{"compound": "gaseous Mg(SiMe3)Cl⁻", "system": "doublet, anion of: chloro(trimethylsilyl)magnesium", "method": "ωB97X-D3(BJ)", "internuclear separation R(Mg–Si) [Å]": 2.637, "internuclear separation R(Mg–Cl) [Å]": 2.320, "Cl–Mg–Si angle [°]": 113}